| crystal | case | method | mean Bader charge on 4 Ge atoms at 2.5 Å from the defect centre [e] | mean Bader charge on 11 Ge atoms at 4.0 Å from the defect centre [e] |
|---|---|---|---|---|
| germanium-I | Hg_{Ge}, at the measured lattice, charge -2 | r²SCAN | 0.06 | 0.00 |